Computed values

[DFT-PBE] F6GaPbTl in P3, #143: formation energy = -2.33 eV per atom
[DFT (r2SCAN)] GeO6Se2 in P21/c, #14: formation energy = -1.12 eV per atom
[r2SCAN+rVV10] Bi2Hf3Lu2S12 in P1, #1: formation energy = -1.54 eV per atom
[DFT-PBE] CaHo5IO12 in P1: formation energy = -2.82 eV per atom
[r2SCAN+rVV10] CuFe2NaSe4 in I-4, #82: formation energy = -0.50 eV per atom
[hybrid DFT (HSE06)] CuInS4Zn2 in Pmn21, #31: formation energy = -0.80 eV per atom
[DFT-PBE] La3Sn7 in Cmmm, #65: formation energy = -0.64 eV per atom
[DFT (r2SCAN)] Al3LaNi2 in Cmcm, #63: formation energy = -0.53 eV per atom
[r2SCAN+U] Cs2MoF6 in P-3m1: formation energy = -3.01 eV per atom
[DFT (r2SCAN)] Lu2O2Se in P-3m1, #164: formation energy = -3.33 eV per atom
[r2SCAN+rVV10] F3Mn2O in C2/m, #12: formation energy = -2.66 eV per atom
[DFT-PBE] CClLuN2 in Cccm, #66: formation energy = -1.08 eV per atom
[DFT (r2SCAN)] ThMnAl in Amm2: formation energy = -0.27 eV per atom
[r2SCAN+U] Ba2CoSi2O7 in P-421m: formation energy = -3.00 eV per atom
[r2SCAN+U] Ca4Mn4O11Sc in P1, #1: formation energy = -2.75 eV per atom
[DFT (r2SCAN)] GeK2O4Pb in R3m, #160: formation energy = -1.72 eV per atom
[r2SCAN+rVV10] Ba4I5Sb in Immm, #71: formation energy = -1.89 eV per atom
[hybrid DFT (HSE06)] LuAlO3 in R3c: formation energy = -3.38 eV per atom
[DFT (r2SCAN)] FeNiSb2Ti2 in R3m, #160: formation energy = -0.57 eV per atom
[r2SCAN+rVV10] CuNaTe in P63/mmc, #194: formation energy = -0.57 eV per atom
[r2SCAN+rVV10] Cs2LiBiF6 in Fm-3m, no spin: formation energy = -2.91 eV per atom
[rev-vdW-DF2] SiBrF3 in Aem2: formation energy = -2.56 eV per atom
[DFT (r2SCAN)] K3NaO8Ru2 in P-3m1, #164: formation energy = -1.48 eV per atom
[DFT (r2SCAN)] Cu2Ga2S5Zn in C222, #21: formation energy = -0.76 eV per atom